Computed values

Ta3GeN (Cmcm), As substituting for Ge, 1 in 6
functional: r²SCAN+SOC
DOS near EF (about ±0.4 eV): 0.417 states/eV per atom

monoclinic Pb5Se2Te3 (C2/m), In(Pb) center (next to 6 Se), substitution level 1/15
functional: GGA-PBEsol
ΔE_sub: 0.55 eV

HfSnS4 (C2/m), Sb substituting for Sn, 1 in 6
functional: HSE06+D3(BJ)
calculated largest eigenvalue gap in the neighborhood of the Fermi level: 0.593 eV
calculated ε(lowest unoccupied) − ε(highest occupied): 0.000 eV

monoclinic SnVHf2S8 (P2/m), 2D sheet, 2 layers thick
functional: HSE06+D3(BJ)
ionization energy: 6.88 eV

TaTi2SnS8 (C2/m), neutral S vacancy (site 3 of 4), 24-atom cell, from the pure elements
functional: rev-vdW-DF2
remark: doubtful: it includes the strain energy of another functional's geometry
defect formation energy: 1.53 eV

TiRuRhZn (P4mm), (110) surface, 4.3 Å film
functional: r²SCAN+SOC
remark: doubtful
DOS near EF (about ±0.2 eV): 1.175 states/eV per atom

rhombohedral NbZr6C7 (R-3m), V(Zr)⁰ center (site 1 of 3), 42-atom simulation cell
functional: HSE12
remark: doubtful: the cell's symmetry or starting geometry may have kept it from a lower structure
DOS near EF (about ±0.4 eV): 0.198 states/eV per atom

monoclinic SnTa2O6(110) surface (C2/m), 7.1 Å thick
functional: GGA-PBEsol
remark: doubtful: the cells may differ in a second way, such as a distortion that only some of them made, so their differences needn't come from the stated change
surface energy per unit area: 0.56 J/m^2

Cd5HgSe4Te2 (Cm), neutral Cd-on-Te antisite (next to 4 Cd), 36-atom cell
functional: HSE
calculated largest eigenvalue gap in the neighborhood of the Fermi level: 0.561 eV
calculated ε(lowest unoccupied) − ε(highest occupied): 0.342 eV

Zn4SSeTe2 (Amm2)
functional: Stillinger-Weber (force field)
K0: 82 GPa

SrIrGaO6 (P312), (11-20) surface, 5.1 Å film
functional: DFT-LDA
remark: doubtful: it includes the strain energy of another functional's geometry
surface energy per unit area: 0.93 J/m^2

orthorhombic Ag3PTe4(100) surface (Pmn2_1), 17.3 Å thick
functional: HSE
ionization energy: 4.92 eV

AuGaBrI3 (P1), sheet, 2 layers
functional: HSE06+D3(BJ)
calculated bandgap energy: 2.84 eV

SrPtGa3 (I4mm), Au substituting for Pt, 1 in 5
functional: r²SCAN
ΔE_sub: 0.79 eV

hexagonal Cu2Mg(10-10) surface (P6_3/mmc), 12.8 Å thick
functional: GGA-PBEsol
surface energy per unit area: 1.34 J/m^2

orthorhombic NiTiHfSi2 (Pmc2_1)
functional: HSE
volume: 14.6 Å^3/atom

Cs3TaO4 (I-42m), (100) surface, 9.2 Å film
functional: HSE12s
electron affinity: 1.68 eV

rhombohedral Ga2SrB2O7 (R32), Al(B) center, substitution level 1/8
functional: optPBE-vdW
remark: doubtful: it includes the strain energy of another functional's geometry
ΔE_sub: 0.14 eV

stannite-type SnHgCu2Te4, Mn(Sn) center, substitution level 1/4
functional: DFT-LDA
remark: doubtful: the moment doesn't fit the electron count, so bands are partly filled on this k-mesh
total spin magnetic moment of the cell: 3.236 Bohr magnetons
largest atomic spin magnetic moment: 4.115 Bohr magnetons

In5Se (Cm), (010) surface, 7.7 Å film
functional: GGA-PBEsol
remark: doubtful: the cells may differ in a second way, such as a distortion that only some of them made, so their differences needn't come from the stated change
surface energy per unit area: 0.37 J/m^2

rhombohedral VTi2ZrN4(11-20) surface (R-3m), 6.0 Å thick
functional: r²SCAN
calculated bandgap energy: 0.00 eV

cubic LaK2O6At(110) surface (Fm-3m), 6.1 Å thick
functional: HSE
calculated minimum vertical band gap: 2.782 eV

rhombohedral SnHf3S8 (R-3m)
functional: PET-MAD-S 1.6 (machine-learned potential)
volume: 23.3 Å^3/atom

full-Heusler BiAuSr2(110) surface, 8.3 Å thick
functional: r²SCAN+SOC
remark: doubtful: it includes the strain energy of another functional's geometry
surface energy per unit area: 0.54 J/m^2

hexagonal SrKSb (P6_3/mmc)
functional: MACE-MPA-0 (machine-learned potential)
volume: 35.1 Å^3/atom

Rb2PdP2 (Cmcm)
functional: HSEsol
calculated minimum vertical band gap: 2.067 eV

orthorhombic Mn2Sr2O5 (Pbam), Ti(Mn) center, substitution level 1/8
functional: HSE
remark: not the ground state
calculated largest eigenvalue gap in the neighborhood of the Fermi level: 0.761 eV
calculated ε(lowest unoccupied) − ε(highest occupied): 0.000 eV
total spin magnetic moment of the cell: 29 Bohr magnetons
largest atomic spin magnetic moment: 3.990 Bohr magnetons

tetragonal Al4PtCuTi2 (P4/mmm)
functional: r²SCAN
remark: doubtful: the average over energy may be far from the value at the Fermi level itself, and can even change the other way
DOS near EF (about ±0.4 eV): 0.434 states/eV per atom

trigonal MoNb2ZrN4(11-20) surface (P3m1), 7.5 Å thick
functional: HSE
remark: doubtful: it includes the strain energy of another functional's geometry
surface energy per unit area: 2.20 J/m^2

trigonal Hf5SSe9 (P3m1), V(Se)⁰ center (site 5 of 9), relative to the pure elements, supercell of 45 atoms
functional: rVV10
defect formation energy: 3.53 eV

monoclinic Al5As3Sb2(010) surface (Cm), 4.2 Å thick
functional: PBEsol+D3
electron affinity: 3.68 eV

hexagonal FeTaB(10-10) surface (P-62m), 20.5 Å thick
functional: vdW-DF2
E_vac − EF: 4.35 eV